Ca2Ni3CuGe2 in P3m1 / r2SCAN / average volume per atom 17.7 Å^3/atom
WRu2In in Fm-3m / r2SCAN+rVV10 / N(E) within ~0.4 eV of E_F 1.173 states/eV per atom
BaMgSbH in P4/nmm / r2SCAN / hole effective mass m_h* harmonically averaged over directions 0.440 mₑ
Al2SeS in No. 67, superlattice period 2 + 2 / r2SCAN / formation enthalpy -0.71 eV atom⁻¹
Sc3BiSbTe in No. 10, superlattice period 1 + 1 / r2SCAN+SOC / N(E) within ~0.4 eV of E_F 0.457 states/eV per atom
Ac2H2ClFI2 in R3m, 2 + 2 superlattice / PET-MAD-S 1.6+D3(BJ) (machine-learned potential) / formation enthalpy -2.12 eV atom⁻¹
AgInSeTe in No. 160 / HSE06 (remark: doubtful: it includes the strain energy of another functional's geometry) / formation enthalpy -0.36 eV atom⁻¹
Rb2SrCaAsP in No. 25, superlattice period 1 + 1 / PBEsol / bulk modulus K 22 GPa